Simulation summary

| Compound | Symmetry | Case | Theory | DOS near EF (about ±0.2 eV) [states/eV per atom] | E(ε) − E(0) [meV atom⁻¹] | Average in-plane normal stress (+ tensile, − compressive) [GPa] |
|---|---|---|---|---|---|---|
| TiPtSiGe | Pmc2₁ | +1.5% biaxial strain in the (001) plane | LAK | 0.481 | 4.105 | 2.544 |
| NiCu4 | C2/m | -0.5% biaxial strain in the (100) plane | LDA | 0.427 | 0.571 | -1.572 |